Simulation summary

- bare NiAl(110), surface Al atom (bonded to 6 Ni and 4 Al, and to O of the adsorbate; 0.1 Å above the adsorbate-free surface's top heavy atom; one of 2 alike) beside intact adsorbed HCHO, coverage 1.08 per nm²: PBEsol ΔSCF on r²SCAN+rVV10 geometries (remark: its lab check passed, but had no case like this; its calibration, in a metal, may not carry over) binding energy of the Al 2p3/2 photoemission line (zero at the Fermi level, calibrated using one measured line) 72.85 eV
- amorphous Al2O3 with 7.2 OH per nm², surface Al atom (bonded to 5 O, and to O of the adsorbate; 1.9 Å below the adsorbate-free surface's top heavy atom) beside intact adsorbed acetic acid, coverage 0.90 per nm²: r²SCAN ΔSCF on r²SCAN+rVV10 geometries (remark: one small patch, and a learned potential made the glass; the surface is metastable, as it has a lower form; its calibration, in a metal, may not carry over) Al 2p3/2 XPS peak position on a binding-energy scale zeroed at the adsorbate-free surface's vacuum level and calibrated with one measured line 79.90 eV
- AlN(0001) with 0.75 F per top-layer Al atom, surface Al atom (bonded to F and 3 N; 1.7 Å below the surface's top heavy atom; one of 3 alike): HSE06 ΔSCF on r²SCAN+rVV10 geometries (remark: its lab check passed, but had no case like this; the slab has an unscreened polarization field; its calibration, in a metal, may not carry over) Al 2p3/2 core-electron binding energy (CEBE) relative to vacuum after calibration to a single measured line 80.10 eV
- bare (111)-oriented aluminum surface, surface Al atom (bonded to 6 Al, and to Cl of the adsorbate; 0.4 Å above the adsorbate-free surface's top heavy atom) beside intact adsorbed MoO2Cl2, adsorption density 0.91 nm⁻²: r²SCAN ΔSCF on r²SCAN+rVV10 geometries (remark: its lab check passed, but had no case like this; partly dissociated, with a bond stretched by over 18%; at best metastable, as a reacted form is lower) binding energy of the Al 2p3/2 photoemission line (zero at the Fermi level, calibrated using one measured line) 73.13 eV, XPS chemical shift of Al 2p3/2 from the substrate component 0.48 eV, ΔBE_initial(Al 2p3/2) vs. substrate peak 0.54 eV, final-state relaxation term in BE(Al 2p3/2) − BE(substrate Al 2p3/2) -0.06 eV
- bare RuAl(110), surface Al atom (bonded to 6 Ru and Al, and to O of the adsorbate; 0.1 Å above the adsorbate-free surface's top heavy atom) beside reacted NO (split into N (on Al and Ru) and O (on Al and Ru)), coverage 1.00 per nm²: PBEsol ΔSCF on r²SCAN+rVV10 geometries (remark: its lab check passed, but had no case like this; its calibration, in a metal, may not carry over; other products may be lower) binding energy of the Al 2p3/2 photoemission line (zero at the Fermi level, calibrated using one measured line) 72.14 eV